Task: estimate the rev-vdW-DF2 result for the reaction N2H4* → NH2NH* + H* on Mo(321) precovered with 2.4 (Cp) per nm² (1.67 nm² cell) (remark: this method missed its lab check on clean surfaces' barriers; the layer has a lower arrangement that the search missed; the clean surface's cell may differ in width).
Answer: energy of the transition state less that on the clean surface, both relative to the gas 0.18 eV

Task: estimate the DD-PBE0 on HSE06 geometries result for Pd on the Ga site (PdGa) in gallium monoarsenide (GaAs) (charge -1, spin 1, about C3v symmetry, nucleus: As with 3 Ga at 2.41 Å and 1 Pd at 2.46 Å, 2.46 Å from the atom with the most spin) (remark: the ground state is unsure; sensitive to the k-mesh; rough, as it's sensitive to the k-mesh; the isotropic part lacks core polarization).
Answer: isotropic ⁷⁵As hyperfine coupling a -17.7 MHz and axial ⁷⁵As hyperfine coupling b (A∥ = a + 2b) -2.52 MHz

Q: What does HSE give for Al on Si's site next to Se on Si's site in diamond cubic Si [Fd-3m] (net spin 0 μB at charge +1 and 1 μB at charge 0) (remark: such values missed their lab check)?
A: The emission width at 0 K (electron capture at charge +1) is 0.07 eV and the emission width at 0 K (hole capture at charge 0) is 0.08 eV.

Q: What does PW6B95-D3(BJ)//ωB97X-D3(BJ) give for the reactant-side complex (gas-phase oxidative addition, RuCl2(CO)2 + HI → RuHCl2I(CO)2) (2S+1 = 1) (remark: not checked against measurements)?
A: The enthalpy at 298 K relative to the separated reactants is -66.3 kJ/mol.

Q: What does r2SCAN+rVV10//rev-vdW-DF2 give for the reaction PH* → H* + P* on Si-terminated Mo5Si3(110) (remark: not checked against measurements)?
A: The reaction energy (each species adsorbed separately) is -0.67 eV.

Task: estimate the collision-limit rate theory on ωB97M-V//ωB97X-D3(BJ) result for the gas-phase formation of HfH2F2 and BH2F from HfHF3 and BH3 via ligand exchange (remark: not checked against measurements; no saddle was found, and the real rate may be far lower; the pair may be trapped as a complex).
Answer: log10 of an upper bound on the rate constant in cm³ molecule⁻¹ s⁻¹ (100 °C, high-pressure limit) -19.7, log10 of an upper bound on the rate constant in cm³ molecule⁻¹ s⁻¹ (200 °C, high-pressure limit) -17.3, log10 of an upper bound on the rate constant in cm³ molecule⁻¹ s⁻¹ (300 °C, high-pressure limit) -15.7 and log10 of an upper bound on the rate constant in cm³ molecule⁻¹ s⁻¹ (400 °C, high-pressure limit) -14.6

Q: What does PBE0-D3(BJ) on r2SCAN+rVV10 geometries give for the reaction Si-O + HBr → Si-Br + H-O of one molecule with one Si-O bond in amorphous SiOCN network in which 11% of the atoms are hydrogen (simulation cell Si40O40N18C10H14) (local geometry of one 1.67 Å bond selected for low product-state energy: target Si linked to 3 O and 1 C, outgoing O to 2 Si with a bridging angle of 153°) (remark: barely checked against measurements; the glass is a bond-switching model; probably about 0.2 eV too low, to judge by coupled cluster on molecules)?
A: The transition-state energy (relative to the free gas and the empty glass) is 0.94 eV and the activation barrier (from the molecule's lowest state beside the bond) is 1.56 eV.

Q: What does harmonic transition-state theory on r2SCAN+rVV10//rev-vdW-DF2 give for the reaction Al(Me-amd)(CH3)2* → Al(CH3)2* + Me-amd* on Al-terminated NiAl(100) (Me-amd: N,N'-dimethylacetamidinate) (remark: the same calculation in rev-vdW-DF2 missed its lab check on barriers; the barrier may be far too high, as the path may not begin at the reactant's lowest pose)?
A: The log10 of the forward rate constant in s⁻¹ (200 °C) is 4.4, the log10 of the forward rate constant in s⁻¹ (300 °C) is 6.2, the log10 of the forward rate constant in s⁻¹ (400 °C) is 7.4, the log10 of the backward rate constant in s⁻¹ (300 °C, per site at unit coverages) is 6.3 and the log10 of the reaction probability per collision from the gas (300 °C) is 0.0.

Q: What does HSE give for Sn on Hf's site in HfSiO4 [I41/amd] (charge -1, spin 1/2, about D2d symmetry, nucleus: O with 1 Si at 1.62 Å and 2 Hf at 2.08 to 2.32 Å, 4.59 Å from the atom with the most spin, mean of 4 alike) (remark: this charge is never the stable one)?
A: The net p spin on the atom (in its PAW sphere) is 0.006 electrons.

Task: estimate the optB88-vdW on rev-vdW-DF2 geometries result for an ordered monolayer of the carboxylic acid C7HF5O2 (R-COOH → RCOO* + ½ H2, R = pentafluorophenyl) on Au(111) (clean surface) (packing density 3.92 molecules/nm², 2 per supercell) (remark: this kind of calculation missed its lab check; such changes were mostly too negative; noisy by about 0.05 eV; without the herringbone reconstruction).
Answer: change in work function on coating 0.92 eV

Q: What does r2SCAN ΔSCF on r2SCAN+rVV10 geometries give for a surface Co atom (bonded to 9 Co, and to 2 C of the adsorbate; 0.2 Å above the adsorbate-free surface's top heavy atom; one of 2 alike) beside intact adsorbed benzotriazole on adsorbate-free Co (0001) facet (1.19 nm⁻² coverage) (remark: its lab check passed, but had no case like this; about the mean of a spin-split line)?
A: The core-level Co 2p3/2 binding-energy shift (relative to the substrate's own line) is -0.12 eV, the initial-state part of the Co 2p3/2 shift (relative to the substrate's own line) is -0.22 eV and the final-state (screening) part of the Co 2p3/2 shift (relative to the substrate's own line) is 0.10 eV.

Task: estimate the LAK on r2SCAN geometries result for an O atom (bonded to 3 Ga at 1.87 to 1.96 Å) in amorphous Ga2O3 (defect-free, quenched sample 5) (remark: such values missed their lab check; a learned potential made the glass).
Answer: quadrupole coupling C_Q of ¹⁷O 4.87 MHz